Simulation summary

the monoclinic MoO₂(010)/AlP(110) interface was studied in r²SCAN+rVV10, where its minimum interfacial distance equals 1.69 Å and its dipole potential step across the interface equals 0.706 eV.

Pnma Sr2Si(100) on Pnma YFeO3(110) was studied in r²SCAN+rVV10 with HSE06 band edges, where its VBO (film − the substrate) equals 2.36 eV and its CBO (film − the substrate) equals -0.482 eV.

Within r²SCAN+rVV10 with HSE06 band edges, BiOBr(001) contacted by Pt(100), coincidence cell 2 (remark: this method failed a lab check: a barrier's change between two metals on one substrate) is found to have an n-type barrier height of -0.228 eV and a p-type barrier height of 3.02 eV.

Within r²SCAN+rVV10, ZrSeS on MgAl2Se4 (remark: unreliable, as it has next to no gap) is found to have an interlayer binding energy of 12.3 meV/Å², a separation between the two sheets of 3.51 Å and an interlayer dipole step of 0.194 eV.

Within DFT-r2SCAN, Ti₃Hf on a-Al₂O₃ (remark: a learned potential made the glass) is found to have a work function Φ of the detached electrode of 3.56 eV and an unrelaxed work of adhesion of 3.96 J/m2.

Within HSE06 + SOC, Ge/Si0.5Ge0.5 on Si0.03Ge0.97(001) is found to have a CBO (second layer − the first layer) of -0.334 eV, a VBO (first layer − the second layer) of 0.304 eV, a theoretical bandgap of the first layer of 0.715 eV and a theoretical bandgap of the second layer of 0.684 eV.

Within r²SCAN+rVV10, Cmcm YSi(010) on Pm-3m SrZrO3(110) (remark: this method failed a lab check: work of separation) is found to have a work of interfacial separation of 1.38 J/m2.

bismite-structured Bi₂O₃(1̄01) covered by Ir(001) was studied in r²SCAN+rVV10, where its separation between the metal and substrate slabs equals 2.05 Å.

an Yb/CdSe(101̄0) Schottky junction was studied in DFT-r2SCAN, where its energy per unit interface area equals -3.45 J/m2.

Within DFT-r2SCAN, CuTa on a-HfO₂ (remark: a learned potential made the glass) is found to have a work function Φ of the detached electrode of 4.05 eV and an unrelaxed work of adhesion of 2.11 J/m2.

I4/mmm Ca4Bi2O(001) on I-4 ZnAl2Se4(100) was studied in r²SCAN+rVV10 with HSE06 band edges, where its VBO (film − the substrate) equals 3.32 eV and its CBO (film − the substrate) equals 1.01 eV.

Mn₃Hf on a-SiO₂ was studied in r²SCAN with HSE06 band edges (remark: a learned potential made the glass; doubtful), where its p-type barrier height equals 5.28 eV.

Within r²SCAN+rVV10, the NdGa₂(101̄1)/TiSi(001) interface, coincidence cell 2 is found to have a work of interfacial separation of 1.93 J/m2, a minimum interfacial distance of 2.36 Å and a ΔΦ (film relative to the substrate) of -0.0851 eV.

Within r²SCAN+rVV10, the Sc₂S₃(001)/Ta₃N₅(001) interface is found to have a work of interfacial separation of 1.36 J/m2, a minimum interfacial distance of 2.25 Å and a dipole potential step across the interface of 0.474 eV.

the NaBr(100)/Y₂Si₂O₇(110) interface was studied in r²SCAN+rVV10, where its work of interfacial separation equals 0.504 J/m2, its minimum interfacial distance equals 2.32 Å and its dipole potential step across the interface equals -0.306 eV.

Within r²SCAN with hybrid band edges, the a-Hf₀.₇Y₀.₃O₁.₈₅/GaN heterojunction (remark: a learned potential made the glass) is found to have a hole tunneling barrier of 1.17 eV.

Within DFT-r2SCAN, NbTi₂B₄ in Imm2 is found to have a magnetic moment per atom of 0.00 Bohr magnetons per atom.

the SiS₂(010)/tetragonal ZrO₂(001) interface was studied in r²SCAN+rVV10, where its work of interfacial separation equals 0.190 J/m2, its minimum interfacial distance equals 3.10 Å and its dipole potential step across the interface equals -0.131 eV.

Within r²SCAN+rVV10, Fm-3m TiN(100) on I-43m Li3NbO4(100) (remark: this method failed a lab check: work of separation) is found to have a work of interfacial separation of 2.24 J/m2.

TlInSe₂(100) contacted by NiGe(101) was studied in r²SCAN+rVV10 with HSE06 band edges (remark: this method failed a lab check: a barrier's change between two metals on one substrate), where its n-type barrier height equals -0.0406 eV and its p-type barrier height equals 0.989 eV.

the PtGe₂(010)/GaP(110) interface was studied in r²SCAN+rVV10 (remark: this method failed a lab check: work of separation), where its work of interfacial separation equals 1.33 J/m2.

the SrTiO₃(110)/Rb₂PtC₂(101̄0) interface was studied in r²SCAN+rVV10, where its work of interfacial separation equals 0.441 J/m2, its minimum interfacial distance equals 2.72 Å and its dipole potential step across the interface equals 2.07 eV.

Within r²SCAN+rVV10 with HSE06 band edges, Mo0.5W0.5S2 on PtSe2 (remark: this method failed a lab check: barrier for holes) is found to have a VBO (bottom layer − the top layer) of 0.168 eV.

Within r²SCAN+rVV10, the AlGa₃N₄(010) [wurtzite (11-20)]/GaAs(110) interface is found to have a work of interfacial separation of 1.08 J/m2, a minimum interfacial distance of 1.94 Å and a dipole potential step across the interface of -0.138 eV.

TeO₂(101) contacted by YSi(111) was studied in r²SCAN+rVV10 with HSE06 band edges (remark: this method failed a lab check: a barrier's change between two metals on one substrate), where its n-type barrier height equals 1.36 eV and its p-type barrier height equals 2.76 eV.

the PtGe(101)/ZnAs₂(100) interface was studied in r²SCAN+rVV10 (remark: this method failed a lab check: work of separation), where its work of interfacial separation equals 1.67 J/m2.

the Cu(100)/TlI(010) interface was studied in r²SCAN+rVV10, where its minimum interfacial distance equals 2.68 Å and its dipole potential step across the interface equals 0.975 eV.

P-4m2 AlInP2(112) [zincblende (110)] on Fm-3m LiF(100), fit 2 was studied in r²SCAN+rVV10 with HSE06 band edges, where its VBO (film − the substrate) equals 5.31 eV and its CBO (film − the substrate) equals -4.35 eV.

BaZrO₃(100) on BaZrN₂(001) was studied in r²SCAN+rVV10 with HSE06 band edges, where its VBO (film − the substrate) equals -1.60 eV and its CBO (film − the substrate) equals 1.09 eV.

Within r²SCAN+rVV10, orthorhombic perovskite-structured LaScO₃(001) covered by Ni(111) (remark: this method failed a lab check: a work of adhesion's change between two substrates) is found to have a work of separation (WoS) of 1.65 J/m2, a work of adhesion (lesser of the work of separation and twice the metal surface energy) of 1.65 J/m2 and a contact angle (CA) of 109 degrees.

the InSb(100)/SrSe(100) interface, coincidence cell 2 was studied in r²SCAN+rVV10, where its work of interfacial separation equals 0.613 J/m2, its minimum interfacial distance equals 2.87 Å and its dipole potential step across the interface equals 1.16 eV.

Within r²SCAN+rVV10 with HSE06 band edges, CuGaS₂(110) contacted by TiAl₃(001) (remark: this method failed a lab check: a barrier's change between two metals on one substrate) is found to have an n-type barrier height of 0.891 eV and a p-type barrier height of 1.29 eV.